compound & symmetry & case & functional & remark & result & measured \\
\hline
amorphous HfO$_2$ capacitor with TiN(001) electrodes & - & O atom (bonded to 3 Hf at 2.15 to 2.21 Å and 1 Ti at 2.21 Å; 2.2 Å into the amorphous HfO2 from the electrode's outer plane) in a stack & LAK ΔSCF on r2SCAN geometries & atoms' shifts narrowly missed their lab check; one small model of the interface; the stack has a lower, rebuilt form; the oxide's binding energies are probably too high & O 1s binding energy relative to the Fermi level, calibrated to one measured line 531.50 eV & - \\
lanthanum- and aluminum-doped Pca2_1 ZrO$_2$ with the two dopants on 3.12% and 3.12% of the cation sites respectively and 1.56% of the O sites vacant for charge compensation & - & 0 GPa, Zr$_{30}$LaAlO$_{63}$ quasirandom supercell, single configuration & r2SCAN+rVV10 & - & effective coordination of La atoms 6.3; average bond distance of La to its bonded neighbors 2.414 Å; effective coordination of Zr atoms 6.7; average bond distance of Zr to its bonded neighbors 2.143 Å; effective coordination of Al atoms 4.7; average bond distance of Al to its bonded neighbors 1.902 Å & - \\
(100)-oriented HfF$_4$ surface & - & reaction Hf(CH3)* + F* + Al(CH3)3(g) → Hf(CH3)2* + AlF(CH3)2(g) at a top Hf atom (originally bonded to 6 F), 1.52 nm² supercell & RPBE//r2SCAN+rVV10 & not checked against measurements & ΔE$_{uptake}$ of the ligand 0.64 eV & - \\
the gas-phase reaction Al(C2H5)2(CH3O) → AlH(C2H5)2 + HCHO & - & - & PBE0-D3(BJ) & the same calculation in ωB97M-V missed its lab check on main-group barriers; the saddle lies below the separated products & single-step activation enthalpy at 298 K 186.3 kJ/mol; ΔS‡(298 K, 1 bar), single step -13 J/(mol K) & - \\
reaction CHC* → CH* + C* on Si-terminated TiSi(210) (axes b < c < a) & - & - & rev-vdW-DF2 & not checked against measurements; the surface itself rearranges & energy change of the surface reaction, each species adsorbed on its own 0.58 eV & - \\
an adlayer of ZrCp on Si-terminated ZrSi2(021) (axes c < a < b) & - & 1.53 nm² cell & r2SCAN+rVV10//rev-vdW-DF2 & not checked against measurements & mean reaction energy per adsorbate for forming the adlayer from Zr(s), CH$_4$(g) and H$_2$(g), at 5.2 nm⁻² 4.63 eV & - \\
amorphous SiO$_2$ with 4.1 OH groups/nm² & - & surface Si atom (bonded to H and 3 O; 1.2 Å below the adsorbate-free surface's top heavy atom) beside reacted AlHMe2 (split into C2H6Al (on O) and H (on Si)), surface concentration Γ = 0.69 nm⁻² & r2SCAN+rVV10 & one small patch, and a learned potential made the glass; the surface is metastable, as it has a lower form; other products may be lower & d(Si–H) 1.47 Å; distance from Si to its nearest bonded O neighbour 1.60 Å; maximum Si–O bond length 1.65 Å & - \\
single Rh adatom on a free-standing pristine 1H-TaS$_2$ monolayer & - & - & rev-vdW-DF2 & not checked against measurements & activation energy for penetration of the sheet from its lowest-energy site 2.69 eV & - \\
gas-phase reaction BMe3(AsH3) → BMe3 + AsH3 & - & - & PBE0-D3(BJ) & this method missed its lab check; a ligand is only loosely held & BDE at 298 K 4.6 kJ/mol; entropy of reaction, ΔS$_{rxn}$ (T = 298 K, P = 1 bar) 98 J/(mol K) & - \\
reaction 5 TaCl5(g) + 25/3 NH3(g) → Ta5N6(s) + 7/6 N2(g) + 25 HCl(g) & - & - & optB88-vdW//rev-vdW-DF2 & this method missed its lab check, putting depositions too far uphill & ΔE$_{elec}$ of reaction 13.73 eV; reaction Gibbs energy at 200 °C with all gaseous species at partial pressures of 1 bar 3.98 eV; reaction Gibbs energy at 300 °C with all gaseous species at partial pressures of 1 bar 2.46 eV; reaction Gibbs energy at 400 °C with all gaseous species at partial pressures of 1 bar 0.93 eV & - \\
the gas-phase dissociative ionization e⁻ + SnHI3 → SnI3 + H⁺ + 2 e⁻ & - & - & CCSD(T)//ωB97X-D3(BJ) & not checked against measurements & thermodynamic threshold (T = 0 K) 16.30 eV & - \\
interstitial H near the interface of nitrided SiO2 on 4H-SiC(11-20) & - & 3.8 Å into the 4H-SiC from interface 2, bonded to 1 C + 1 Si at charge +1, bonded to 3 Si at charge -1 & HSE06 & one site in one model; a metastable level; this method missed its lab check; includes rebonding & optical transition level for charge 0 → -1 above E$_V$ of 4H-SiC 2.08 eV; energy gained by relaxing the defect in charge state -1 from the geometry of charge state 0 0.92 eV; optical transition level for charge -1 → 0 above E$_V$ of 4H-SiC 0.53 eV; energy gained by relaxing the defect in charge state 0 from the geometry of charge state -1 0.64 eV; ΔQ (0/-1) 2.7 amu^½ Å & - \\
the reaction Al(N(CH3)2)Cl* → Al(N(CH3)2)* + Cl* on Al/Ir-terminated IrAl(110) & - & - & rev-vdW-DF2 & this method puts whole depositions too far uphill & energy change of the surface reaction, each species adsorbed on its own 0.69 eV & - \\
c-silicon & - & Al at a substitutional site (Al$_{Si}$) & DD-RSH-CAM & may be too deep; this method missed its lab check & ε(0/1−) − E$_v$ 0.25 eV; E$_c$ − ε(0/1−) 0.84 eV & Si (Fd-3m): defect level above the valence band 68 meV (for Al, acceptor), defect level above the valence band 70.18 meV (for Al, acceptor, optical ionisation energy) \\
amorphous InGaZnO4 of low density (4.75 g/cm³) & - & O atom (bonded to 1 In, 2 Ga and 1 Zn at 1.88 to 2.27 Å), defect-free, quenched sample 5 & LAK on r2SCAN geometries & such values missed their lab check; a learned potential made the glass & electric quadrupole coupling constant C_Q of the O-17 nucleus -2.89 MHz & - \\
carbon (C) & Fd$\bar{3}$m & Cd at a substitutional site (Cd$_{C}$), charge state +1, 3 unpaired electrons, free-carrier scattering neglected, defect concentration 1 × 10²⁰ cm⁻³ & HSE06 (partly with r2SCAN force constants) + T-matrix and Boltzmann transport & the same calculation in r2SCAN missed its lab check on dopants that give free carriers; leaves out scattering by the defect's spin or reorientation; from a small supercell, whose images affect the defect strongly & average phonon-defect scattering rate at 4 THz 22 ns⁻¹; average phonon-defect scattering rate at 6 THz 210 ns⁻¹; average phonon-defect scattering rate at 8 THz 39 ns⁻¹; average phonon-defect scattering rate at 12 THz 47 ns⁻¹; average phonon-defect scattering rate at 16 THz 110 ns⁻¹; average phonon-defect scattering rate at 24 THz 120 ns⁻¹ & - \\